First-principles data

ordered GeTe0.5S0.5 (P21/m)
functional: HSE06 with spin–orbit coupling
undoped carriers of each sign (600 K): 1.2e+16 per cm³
undoped carriers of each sign (900 K): 4.8e+17 per cm³

AuCdSb (F-43m)
functional: r2SCAN with spin–orbit coupling
remark: The undoped crystal's own electrons and holes change the coefficient by 10 μV/K or more up to 10²¹ per cm³ at 300 K, up to 10²¹ at 600 K and up to 10²¹ at 900 K, and the second set's often at heavier doping and lower temperature too. Those values hang on the overlap, and on giving electrons and holes the same relaxation time. r2SCAN can close a real gap. HSE06 gives these bands no gap
undoped carriers of each sign (300 K): 2.1e+21 per cm³
undoped carriers of each sign (600 K): 2.1e+21 per cm³
undoped carriers of each sign (900 K): 2.2e+21 per cm³